Calculated properties

HSE06 (relaxed in HSE06) run on O interstitial in amorphous InGaZnO4 (cooling rate 3 K/ps), at a site where it rests at charge 0 as a peroxide ion, with O bonded to In at 2.19 Å, In at 2.22 Å, Zn at 2.26 Å, and O bonded to Ga at 2.10 Å, Zn at 2.11 Å (remark: a learned potential made the glass; not checked against measurements, and a related check on crystals missed; the RPA puts such levels lower in energy; one site in one model) finished: trap depth Ec − Et (0/-2) = 1.22 eV